First-principles data

SiH2(NEt2)2 adsorbed on fluorinated rutile TiO2(110), with 5.2 terminal F and 5.2 bridging F per nm², non-dissociative adsorption, θ = 0.65 nm⁻² / r2SCAN+rVV10 (remark: the gap nearly closes, so it's sensitive to the cell and method; the surface is metastable, as it has a lower form; at best metastable, as a reacted form is lower in r2SCAN+rVV10) / shortest nonbonded distance from adsorbate H to surface Ti: 3.34 Å / largest change in Si-N bond length on adsorption: 0.024 Å / largest change in Si-H bond length on adsorption: -0.015 Å